{"compound": "β-magnesium orthosilicate", "experimental value": "refractive index 1.702 (β, polycrystal, at 589 nm, mean index, very fine-grained pseudo-isotropic sample); Mg2SiO4 (forsterite, Pnma): size of the birefringence 0.035 (at 589 nm, gamma minus alpha)", "method": "HSE06", "electronic contribution to the dielectric constant": 2.84, "index of refraction (n)": 1.68, "birefringence Δn": 0.015, "sub-bandgap reflectance": 0.065, "high-frequency polarizability α_∞ [Å³ per formula unit]": 6.10}
{"compound": "cubic cadmium selenide", "space_group": "F-43m, cubic", "experimental value": "CdSe (P63mc): electronic permittivity 6, refractive index 2.42 (wavelengths above 8 um), size of the birefringence 0.0195 (single crystal, at 2600 nm)", "method": "r2SCAN and r2SCAN+rVV10", "electronic contribution to the dielectric constant": 6.53, "ionic dielectric constant ε_ion": 3.34, "index of refraction (n)": 2.56, "birefringence Δn": 0.000, "sub-bandgap reflectance": 0.191, "high-frequency polarizability α_∞ [Å³ per formula unit]": 8.79}
{"compound": "orthorhombic Rb2PdN2O4Cl2", "space_group": "Cmce, orthorhombic", "method": "HSE06", "electronic contribution to the dielectric constant": 2.85, "index of refraction (n)": 1.69, "birefringence Δn": 0.051, "sub-bandgap reflectance": 0.066, "high-frequency polarizability α_∞ [Å³ per formula unit]": 20.5}
{"compound": "monoclinic Cu3Ga2Se6O18", "space_group": "P2_1/c, monoclinic", "method": "r2SCAN and HSE06", "electronic contribution to the dielectric constant": 3.55, "ionic dielectric constant ε_ion": 4.82, "index of refraction (n)": 1.89, "birefringence Δn": 0.088, "sub-bandgap reflectance": 0.094, "high-frequency polarizability α_∞ [Å³ per formula unit]": 41.8}
{"compound": "monoclinic MoO8P2", "space_group": "C2/m, monoclinic", "method": "r2SCAN and r2SCAN+rVV10", "electronic contribution to the dielectric constant": 3.80, "ionic dielectric constant ε_ion": 7.88, "index of refraction (n)": 1.95, "birefringence Δn": 0.331, "sub-bandgap reflectance": 0.104, "high-frequency polarizability α_∞ [Å³ per formula unit]": 15.2}
{"compound": "monoclinic CuLaS2", "space_group": "P2_1/c, monoclinic", "method": "r2SCAN", "electronic contribution to the dielectric constant": 8.23, "ionic dielectric constant ε_ion": 10.3, "index of refraction (n)": 2.87, "birefringence Δn": 0.139, "sub-bandgap reflectance": 0.233, "high-frequency polarizability α_∞ [Å³ per formula unit]": 14.0}
{"compound": "tetragonal InAgGeS4", "space_group": "I-4, tetragonal", "method": "HSE06", "electronic contribution to the dielectric constant": 5.65, "index of refraction (n)": 2.38, "birefringence Δn": 0.011, "sub-bandgap reflectance": 0.166, "high-frequency polarizability α_∞ [Å³ per formula unit]": 23.9}
{"compound": "monoclinic silica", "space_group": "P2_1/c, monoclinic", "experimental value": "SiO2 (amorphous): electronic permittivity 2.13; SiO2 (quartz, P3121): refractive index 1.54 (natural), size of the birefringence 0.009 (approximate value)", "method": "HSE06", "electronic contribution to the dielectric constant": 2.17, "index of refraction (n)": 1.47, "birefringence Δn": 0.004, "sub-bandgap reflectance": 0.037, "high-frequency polarizability α_∞ [Å³ per formula unit]": 2.87}